* GaAl2P3 (space group I-4m2), (100) surface, 7.8 Å film: r²SCAN+D3(BJ) (remark: doubtful: it includes the strain energy of another functional's geometry) surface energy 1.12 J/m2
* (11-20) ZrTe surface (space group P-6m2, hexagonal), d_slab = 3.8 Å: DFT (PBE) work function 4.19 eV
* SnBeS2 (space group Cm, monoclinic), two-dimensional structure, 2-layer slab: HSE06@PBE calculated band gap 2.17 eV
* L12 CuPt3 (space group Pm-3m, cubic): MACE-MPA-0 (machine-learned potential) formation energy -0.10 eV/atom
* (110) cubic GaN surface, d_slab = 11.1 Å: DFT (PBEsol) ionization potential 5.81 eV [observed: GaN (P63mc): ionisation energy = 7.5 eV (p-type; sum of electron affinity and band gap)]
* Nowotny–Juza LiZnP: r2SCAN meta-GGA shear modulus (Hill average) 56.83 GPa, Young's modulus (Hill average) 133.7 GPa, elastic constant C11 137.8 GPa, elastic constant C12 34.29 GPa, elastic constant C44 60.50 GPa, Poisson's ratio (Hill average) 0.176
* Pd2Ni5 (space group C2/m, monoclinic): DFT-LDA shortest distance between two atoms 2.354 Å
* CoNi3Si4 (space group R3, rhombohedral), Ge_Si center (next to 1 Co, 6 Ni and 6 Si), 1 in every 16 substituted: DFT (PBE) density of states within about 0.4 eV of the Fermi level 0.362 states/eV per atom
* (11-20) SrZn2As2 surface (space group P-3m1, trigonal), d_slab = 8.5 Å: optB88-vdW (remark: doubtful: it includes the strain energy of another functional's geometry) surface energy 0.76 J/m2
* Mg3ZnO4 (space group C2/m), (010) surface, 6.0 Å film: rigid-ion Morse (force field) surface energy 1.98 J/m2
* ordered YSc2In0.5Ga0.5N4 (space group Pm, monoclinic): revPBE calculated band gap 0.71 eV
* (100) β-GeTe surface, d_slab = 18.0 Å: DFT (PBEsol) (remark: doubtful: the cells may differ in a second way, such as a distortion that only some of them made, so their differences needn't come from the stated change) electron affinity 3.88 eV [observed: GeTe (R3m): electron affinity = 4.2 eV (2e+20 carriers per cm³, from Al-Al2O3-GeTe junction, tunnelling)]
* BaIn4 (space group I4/mmm, tetragonal), neutral In_i center, barium-rich, 25 atoms/cell: DFT (PBEsol) formation energy 2.79 eV
* ordered In0.75Ga0.25Se0.75S0.25 (space group Pm, monoclinic), two-dimensional structure, 2-layer slab: HSE06@PBE electron affinity 4.28 eV
* ordered Sn0.5Ge0.5SSe (space group C2/m, monoclinic): vdW-DF-cx calculated widest gap near the Fermi level 0.271 eV, calculated gap between filled and empty levels 0.271 eV
* ordered Ta0.75Nb0.25P (space group C2, monoclinic): MACE-MPA-0 (machine-learned potential) formation energy -0.90 eV/atom
* Cr4MnVO8 (space group F-43m, cubic): DFT (PBEsol) (remark: not the ground state) magnetic moment 1.35 μB/atom
* Al3N2P (space group P3m1, trigonal), Sc_Al center (site 3 of 6), 1 in every 18 substituted: LAK density of states within about 0.4 eV of the Fermi level 0.025 states/eV per atom
* ordered Fe2Sb0.5As0.5 (space group P4mm, tetragonal), neutral V_Fe center (next to 4 As, 4 Fe and 1 Sb), 24-atom supercell, referenced to the pure elements: MACE-MPA-0 (machine-learned potential) formation energy -0.17 eV
* CsRbPtI6 (space group F-43m, cubic): DFT (PBE) (remark: doubtful: it includes the strain energy of another functional's geometry) energy of mixing from Rb2PtI6 and Cs2PtI6 in the Fm-3m structure 0.406 meV/atom
* Al2InN3 (space group Cmc21, orthorhombic), neutral V_N center (3-fold site), 48-atom supercell, referenced to the pure elements: r²SCAN+D3(BJ) (remark: doubtful: it includes the strain energy of another functional's geometry) formation energy 5.15 eV
* Hf3SnO8 (space group Immm, orthorhombic), neutral V_Hf center (site 2 of 2), 24 atoms per supercell: DFT (PBEsol) (remark: doubtful: the cell isn't fully relaxed) net spin moment of the cell 1.956 μB, largest spin moment on one atom 0.534 μB
* (001) body-centered tetragonal In surface, d_slab = 11.6 Å: DFT (PBE) mean distance to the nearest neighbour 3.392 Å, distance between the film's outermost nuclei 9.460 Å
* PbS (space group P63mc), (10-10) surface, 10.7 Å film: r2SCAN meta-GGA (remark: doubtful: it includes the strain energy of another functional's geometry) surface energy 0.35 J/m2
* (010) Te2GeO6 surface (space group P21/c, monoclinic), d_slab = 10.3 Å: HSE06@PBE calculated smallest direct gap 3.994 eV
* (001) Ca2CuO3 surface (space group Immm, orthorhombic), d_slab = 18.1 Å: DFT (PBEsol) work function 2.74 eV
* (110) WAs surface (space group I41md, tetragonal), d_slab = 3.5 Å: PET-OMAD-S (machine-learned potential) surface energy 1.54 J/m2
* TiNb3C2N2 (space group P3m1): PET-OMAD-S (machine-learned potential) elastic constant C44 46.56 GPa, Poisson's ratio (Hill average) 0.328
* ZrTi2PdSi4 (space group Pm), Au substituting for Pd, 1 in 4: r2SCAN meta-GGA (remark: doubtful: it includes the strain energy of another functional's geometry) substitution energy 1.43 eV
* TaMo, thin film exposing the (010) face, film thickness ~9 Å, {110}-oriented with respect to the parent cubic axes: DFT-LDA density of states within about 0.2 eV of the Fermi level 0.837 states/eV per atom
* SnGe6Pb (space group P3m1, trigonal), In_Ge center (site 4 of 6), 1 in every 24 substituted: DFT-LDA lattice constant a 4.158 Å, lattice constant c 13.78 Å, mean distance from the doped site to its 4 nearest neighbours 2.604 Å, change in volume per atom 0.958 %
* ordered In0.5Ga0.5P0.5As0.5 (space group P3m1, trigonal): HSEsol calculated widest gap near the Fermi level 0.712 eV, calculated gap between filled and empty levels 0.712 eV